Formula, Theory, Remark, Result
the Σ35 (513)[11-2] symmetric tilt grain boundary in fcc Ag, DFT-PBEsol, the same calculation in r2SCAN missed its lab check, "grain-boundary energy, γGB 0.548 J/m2"
Σ21(541)[1̄11] STGB in fcc Rh, RPBE, the same calculation in r2SCAN missed its lab check; a lower structure may exist, "grain-boundary energy, γGB 1.377 J/m2"
(323) twin boundary in θ-CuAl2, DFT-PBEsol, not checked against measurements; sensitive to the k-points, "grain-boundary energy, γGB 0.423 J/m2"
asymmetric 90° grain boundary (-2 -2 1)/(1 2 -2) in C49 ZrSi2, DFT-PBEsol, "not checked against measurements; nearly the same lattice carries on across it, as at a twin", grain-boundary energy γGB 0.81 J/m2